Simulation summary

According to r2SCAN on r2SCAN+rVV10 geometries, intact adsorbed MeOH on OH-terminated α-Al₂O₃(11̄02) with terminal and bridging OH densities of 4.1 and 4.1 nm⁻², respectively (θ = 0.82 nm⁻²) has a change in vacuum level on adsorption (after minus before) of -0.36 eV. At the RPBE//r2SCAN+rVV10 level, the etch step (*Si)(*SiH)2Si• + Br2(g) → (*Si)(*SiH)2SiBr + Br(g) (the dangling bond taking Br from Br2) on Si(110), with one H on each top Si atom (1.25 nm² cell) (remark: not checked against measurements; without the halogen atom's spin-orbit coupling) shows a ΣE(isolated products) − ΣE(isolated reactants) of -0.97 eV and a final-state energy relative to the separated reactants (products still adsorbed) of -1.24 eV. According to r2SCAN+rVV10, a 5-atom Fe cluster on β-Si3N4(10-10) with 4.5 NH2 and 4.5 NH per nm² (unreacted with the surface) (remark: this method missed its lab check; may include a change of the surface itself; the flat form isn't level) has a heaped or upright form energy, taken relative to the flat-lying form of -1.60 eV. According to ωB97M-V/SMD//B3LYP-D4, W–O bond cleavage in WO₂(OH)-OWO₂OH (a cluster model of WO₃) by HF₂⁻ in aqueous solution (2 additional explicit water molecules, 1 M etchant, pathway in which the metal first binds the incoming group) (remark: this method missed its lab check; no saddle was found, so a constrained structure stands in for it; includes the metal's uptake of water; the metal may hold too few waters; forms with a further bridge, which can be much lower, were left out) has an electronic energy ΔE of the third TS (rupture of the W–O bond) measured from the isolated reactants of -132.6 kJ mol⁻¹. According to harmonic transition-state theory on rev-vdW-DF2, the fragmentation of surface-bound Co(CH₂CHCH₂)(CO)₃ into surface-bound Co(CO)₃ and CH₂CHCH₂ on CoSi(100) with Co/Si termination and a pre-existing Si adlayer of 14.1 atoms nm⁻² (slab cell with a surface area of 1.56 nm²) (remark: this method missed its lab check on clean surfaces' barriers; the barrier may be far too high, as the path may not begin at the reactant's lowest pose; the surface itself rearranges; DFT didn't follow the whole path; may be too fast, as any rise to the separated fragments isn't counted) has a log₁₀ of the surface reaction probability per collision from the gas phase at 300 °C of -6.9. At the LAK on r2SCAN geometries level, an O atom (bonded to 2 Ga and 2 Zn; 3.91 Å from the defect) at interstitial H (charge -1; as a hydroxyl; nearest metals Zn at 2.3 Å, Zn at 2.5 Å, Zn at 2.6 Å, Zn at 2.6 Å and Ga at 2.8 Å) in amorphous Ga-Zn oxide (Ga:Zn = 1:1) (remark: such values missed their lab check; a learned potential made the glass; metals trap two of the electrons) shows a C_Q (e²qQ/h) of ¹⁷O of 3.61 MHz. According to DFT-HSE06, the Sc_Hf-Sc_Hf complex in ZrHfO₄ (space group Pc) (polar orthorhombic phase, Hf and Zr in alternate (001) planes, charge -1, spin 1/2, about C1 symmetry, nucleus: Hf with 7 O at 2.03 to 2.28 Å, 4.67 Å from the atom with the most spin) (remark: this charge is never the stable one; the isotropic part lacks core polarization) has a ¹⁷⁷Hf isotropic hyperfine parameter a_iso of 4.56 MHz and a dipolar ¹⁷⁷Hf hyperfine coupling constant T (A∥ = a_iso + 2T) of 1.04 MHz. According to G0W0@ωB97X-D3(BJ)//ωB97X-D3(BJ), gaseous ReO2F3 (name: trifluorodioxorhenium) (remark: not checked against measurements) has a binding energy of the occupied level numbered 13 from the HOMO, degenerate sets counted once of 31.2 eV, a binding energy of the occupied level numbered 14 from the HOMO, degenerate sets counted once of 37.0 eV and a binding energy of the occupied level numbered 15 from the HOMO, degenerate sets counted once of 37.7 eV. According to HSE06 + one-dimensional multiphonon theory, the La_Hf-C_O complex in m-HfO₂ (O site with 3 Hf ligands, mean bond length 2.08 Å, net spin moment 2 μB when the charge is +1 and 1 μB when it is 0, metastable geometry at charge 0) (remark: it has rearranged away from the named sites; one charge is never the lowest (negative U); the host also self-traps holes; such values missed their lab check badly, and real capture can be far faster) has a hole capture cross section by direct multiphonon emission at 300 K for the defect in charge state 0 of 4.3e-22 cm², a hole capture cross section by direct multiphonon emission at 150 K for the defect in charge state 0 of 2e-23 cm², a hole capture cross section by direct multiphonon emission at 450 K for the defect in charge state 0 of 6.8e-21 cm², a hole capture coefficient Cp at 300 K by direct multiphonon capture, initial charge state 0 of 2.8e-15 cm³/s and an activation energy of the hole capture cross section near 300 K for charge state 0 of 0.16 eV. At the DFT-r2SCAN level, an O atom (bonded to 1 In and 2 Ga; 2.86 Å from the defect) at interstitial H (charge -1; as a hydroxyl; nearest metals In at 2.6 Å, In at 2.6 Å, Ga at 2.7 Å, Ga at 2.8 Å and Ga at 3.0 Å) in amorphous In-Ga-Zn oxide (In:Ga:Zn = 1:2:1) (remark: not checked against measurements; a learned potential made the glass; metals trap two of the electrons, and in HSE06 such forms are almost never as stable as charge +1; includes a lasting rearrangement of the glass; without the cell's charged background, about 0.2 eV higher per unit of positive charge; with the core hole its sign may differ) shows an initial-state O 1s binding energy relative to the average for oxygen in the defect-free film of 0.16 eV and an initial-state ΔBE(O 1s) vs. the same atom without the defect of 0.56 eV. According to DFT-r2SCAN, a free-standing 0.81 nm diameter [010] nanowire of Ni2Si (space group Pnma) (18 atoms per repeat, as Ni12Si6) (remark: partly reconstructed from the ideal cut) has a N(EF) of 0.520 states/(eV atom). At the B3LYP-D4/C-PCM level, the third transition state in the aqueous cleavage of the Ge-N bond of GeF3-NH2 (a cluster model of the oxidised surface of a nitride of Ge) by H2O2 (keeping its O-O bond) (3 further explicit waters, etchant at 1 mol/L, associative path; at this point: H transfer) shows a Ge-N bond distance (bond to the leaving group) of 1.869 Å and a magnitude of the imaginary frequency ν‡ of 482 1/cm. At the r2SCAN with semicore states level, an In atom (bonded to 6 O at 2.10 to 2.50 Å) in a-In–Ga–Zn–O with cation ratio In:Ga:Zn = 10:1:1 (quenched sample no. 5, free of defects) (remark: such values missed their lab check, which had only other elements; a learned potential made the glass) shows a quadrupole coupling constant C_Q of ¹¹⁵In of -236 MHz. According to LAK ΔSCF on r2SCAN geometries, an O atom (neighbours In at 2.14 Å (which has 4 O), In at 2.15 Å (5 O), In at 2.29 Å (5 O), In at 2.37 Å (6 O)) in amorphous oxide of In and Ga in the atomic ratio 3:1 (quenched sample no. 6, free of defects) (remark: not checked against measurements; a learned potential made the glass) has an oxygen 1s core-level binding energy minus its mean value in the film without defects of 0.56 eV. At the r2SCAN+rVV10 level, the reaction O-H* + Zr(OtBu)4 → O-Zr(OtBu)3* + tBuOH (first ligand exchange) on hydroxylated monoclinic ZrO2(-111), with 4.5 bridging OH per nm² (1.33 nm² cell) (remark: this method missed its lab check on barriers) shows an activation energy from the adsorbed state of 0.82 eV, a relative energy of the TS (separated reactants = 0) of -2.02 eV and a reverse barrier from the adsorbed products of 0.00 eV. At the HSE06 on r2SCAN geometries level, an In atom (bonded to 6 O; 3.62 Å from the defect) at an O vacancy holding one H (charge -1; as H on metal; the missing O was bonded to 2 In, 1 Ga and 1 Zn; nearest metals Ga at 1.9 Å, Zn at 2.1 Å, In at 2.2 Å, In at 2.4 Å and In at 3.6 Å) in a-In–Ga–Zn–O with cation ratio In:Ga:Zn = 3:2:1 (remark: such values missed their lab check, which had only other elements; a learned potential made the glass; it may ionize in a larger cell; metals trap two of the electrons, and in HSE06 such forms are almost never as stable as charge +1) shows a quadrupole coupling constant C_Q of ¹¹⁵In of 276 MHz.